Simulation summary

DFT (r2SCAN) predicts that the (1 1 1) surface plane of cubic TiC (titanium carbide) (Fm-3m) (slab thickness 17.5 Å, surface cell 1×1, ions relaxed, plane spacing d = 1.25 Å at the cut, as-cut terminations C and Ti, C side, C atom nearest the vacuum) (remark: r2SCAN probably overstates the clean faces' magnetism) has a vertical shift from the bulk lattice site (positive towards the vacuum) of -0.80 Å, a lateral displacement relative to the bulk-terminated position of 1.77 Å, a Bader effective charge Q of -1.04 e, a nearest-neighbour C-C distance of 1.646 Å and an atomic magnetic moment of 0.00 μ_B.
DFT (PBEsol) predicts that the {100}-microfaceted close-packed step (A step) on the (111) surface of NiSi2 (nickel disilicide) (fluorite structure, unreconstructed, terrace ending in a whole Si-Ni-Si layer, one layer high, from the vicinal (223) surface with terraces 15.4 Å wide, second lowest-energy edge termination in PBEsol at midway chemical potentials, whose least coordinated atom is Si with 5 neighbours, with 1 more Si atom per period than the crystal and its terraces would have, mean over the Ni atoms with 7 neighbours within 2.80 Å) has an outward relaxation perpendicular to the vicinal surface relative to the bulk-terminated position of -0.04 Å, an average relative bond-length change Δd/d_bulk of -0.8 % and an ε_d − E_F (occupied states only) of -3.29 eV.
DFT (r2SCAN) predicts that the (110) surface of TiN (Fm-3m) (16.5 Å slab, relaxed in the 1×1 cell, cut between atomic planes 1.50 Å apart, with Ti and N outermost on both sides, for the N atom 1.43 Å below the outermost atom) (remark: r2SCAN probably overstates the clean faces' magnetism) has a vertical shift from the bulk lattice site (positive towards the vacuum) of 0.02 Å, a lateral displacement relative to the bulk-terminated position of 0.00 Å, a Bader effective charge Q of -1.84 e and a nearest N–Ti separation of 1.98 Å.
DFT (PBEsol) predicts that the step along [0001] on the (10-10) surface of Ru (P63/mmc) (unreconstructed, terrace ending in a close pair of planes, one layer high, from the vicinal (3-1-20) surface with terraces 6.7 Å wide, lowest-energy edge termination in PBEsol, whose least coordinated atom is Ru with 7 neighbours, mean over the Ru atoms with 11 neighbours within 3.15 Å) has an outward relaxation perpendicular to the vicinal surface relative to the bulk-terminated position of 0.00 Å, an average relative bond-length change Δd/d_bulk of -0.5 % and an ε_d − E_F (occupied states only) of -3.21 eV.
DFT (PBEsol) gives a kink in a ledge lying along [001] on the (110) surface plane of cubic Mo (molybdenum) (Im-3m) (non-reconstructed (14 7 -1) vicinal slab, 10.9 Å kink separation, 6.6 Å terrace width, mean for 13-coordinate molybdenum atoms counting bonds up to 3.25 Å) an outward relaxation perpendicular to the vicinal surface relative to the bulk-terminated position of 0.04 Å, an average relative bond-length change Δd/d_bulk of -0.5 % and an ε_d − E_F (occupied states only) of -2.87 eV.
DFT (PBEsol) gives the ledge along [1-10] on the (110)-oriented surface of cubic Ta (tantalum) (Im-3m) (unreconstructed monolayer-high step modeled by a (9 9 -2) vicinal slab with 14.8 Å terraces, at the Ta site having 11 neighbors within a radius of 3.41 Å) an outward relaxation perpendicular to the vicinal surface relative to the bulk-terminated position of -0.01 Å, an average relative bond-length change Δd/d_bulk of -0.7 % and an ε_d − E_F (occupied states only) of -1.60 eV.
DFT (PBEsol) gives the A step (close-packed, with a square microfacet) on the (111) surface of CoSi2 (fluorite structure, unreconstructed, terrace ending in a whole Si-Co-Si layer, one layer high, from the vicinal (223) surface with terraces 15.2 Å wide, lowest-energy edge termination in PBEsol at midway chemical potentials, whose least coordinated atom is Si with 5 neighbours, with 1 more Si atom per period than the crystal and its terraces would have, for the Si atom with 8 neighbours within 2.76 Å) an outward relaxation perpendicular to the vicinal surface relative to the bulk-terminated position of 0.04 Å and an average relative bond-length change Δd/d_bulk of 0.1 %.
DFT (r2SCAN) gives the (100) surface of Rh (Fm-3m) (17.1 Å slab, relaxed in the 1×1 cell, cut between atomic planes 1.90 Å apart, for the outermost Rh atom) a vertical shift from the bulk lattice site (positive towards the vacuum) of -0.07 Å, a lateral displacement relative to the bulk-terminated position of 0.00 Å, a Bader effective charge Q of -0.05 e and a nearest-neighbour Rh-Rh distance of 2.627 Å.
DFT (PBEsol) predicts that the ledge along [1-11] on the (110)-oriented surface of MoSi2 (molybdenum disilicide) (C11b structure, unreconstructed, one layer high, from the vicinal (3 2 -1) surface with terraces 9.8 Å wide, third lowest-energy edge termination in PBEsol at midway chemical potentials, whose least coordinated atom is Mo with 5 neighbours, with 1 fewer Si atom per period than the crystal and its terraces would have, mean over the Si atoms with 8 neighbours within 3.13 Å) has an outward relaxation perpendicular to the vicinal surface relative to the bulk-terminated position of -0.03 Å and an average relative bond-length change Δd/d_bulk of -0.2 %.
DFT (r2SCAN) gives the (2 1 0) surface plane of cubic RuAl (ruthenium aluminide) (Pm-3m) (Ru atom 0.52 Å below the topmost atom on the Al-terminated side of a relaxed 16.0 Å thick (1×1) slab, other side Ru-terminated, cleaved between planes 0.67 Å apart) (remark: r2SCAN probably overstates the clean faces' magnetism) a vertical shift from the bulk lattice site (positive towards the vacuum) of -0.02 Å, a lateral displacement relative to the bulk-terminated position of 0.09 Å, a Bader effective charge Q of -1.96 e, a nearest Ru–Al separation of 2.459 Å and an atomic magnetic moment of 0.05 μ_B.
DFT (r2SCAN) predicts that the (11-20) surface plane of hexagonal Be (beryllium) (P63/mmc) (slab thickness 15.8 Å, relaxed 1×1 surface cell, interlayer spacing at the cut 1.13 Å, Be at a depth of 1.01 Å from the outermost atom) has a vertical shift from the bulk lattice site (positive towards the vacuum) of 0.03 Å, a lateral displacement relative to the bulk-terminated position of 0.02 Å and a nearest-neighbour Be-Be distance of 2.162 Å.
DFT (PBEsol) gives the A-B-A-B sequence of close-packed steps on the (0001)-oriented surface of hexagonal Ti (titanium) (P63/mmc) (unreconstructed monatomic steps, vicinal (01-19) surface, terrace width 11.3 Å, averaged over the two alternating steps and over Ti atoms with coordination number 7 (cutoff 3.41 Å)) an outward relaxation perpendicular to the vicinal surface relative to the bulk-terminated position of -0.23 Å, an average relative bond-length change Δd/d_bulk of -3.0 % and an ε_d − E_F (occupied states only) of -1.00 eV.
DFT (PBEsol) predicts that the A step (close-packed, with a square microfacet) on the (111) surface of Ir (Fm-3m) (unreconstructed, one layer high, from the vicinal (335) surface with terraces 8.6 Å wide, for the Ir atom with 7 neighbours within 3.25 Å) has an outward relaxation perpendicular to the vicinal surface relative to the bulk-terminated position of -0.14 Å, an average relative bond-length change Δd/d_bulk of -2.3 % and an ε_d − E_F (occupied states only) of -2.85 eV.
DFT (PBEsol) predicts that a kink in the A step (close-packed, with a square microfacet) on the (111) surface of Cu (Fm-3m) (unreconstructed, from the vicinal (659) surface with kinks 8.8 Å apart and terraces 8.3 Å wide, mean over the Cu atoms with 10 neighbours within 3.03 Å) has an outward relaxation perpendicular to the vicinal surface relative to the bulk-terminated position of 0.05 Å, an average relative bond-length change Δd/d_bulk of 0.0 % and an ε_d − E_F (occupied states only) of -2.67 eV.
DFT (PBEsol) predicts that the open step along [11-2] on the (111) surface of Al3Sc (L12 structure, unreconstructed, one layer high, from the vicinal (132) surface with terraces 5.8 Å wide, second lowest-energy edge termination in PBEsol at midway chemical potentials, whose least coordinated atom is Al with 6 neighbours, with 0.33 fewer Sc atoms per period than the crystal and its terraces would have, for the Al atom with 10 neighbours within 3.46 Å) has an outward relaxation perpendicular to the vicinal surface relative to the bulk-terminated position of 0.18 Å and an average relative bond-length change Δd/d_bulk of 1.1 %.
DFT (r2SCAN) gives the (2 1 0) surface plane of cubic MgO (magnesium oxide) (Fm-3m) (bulk cleaved between layers separated by 0.94 Å, 15.9 Å slab with Mg and O in each outermost layer, after relaxation in the 1×1 cell, O lying 1.03 Å inward of the outermost atom) a vertical shift from the bulk lattice site (positive towards the vacuum) of -0.07 Å, a lateral displacement relative to the bulk-terminated position of 0.02 Å, a Bader effective charge Q of -1.66 e and a nearest O–Mg separation of 1.935 Å.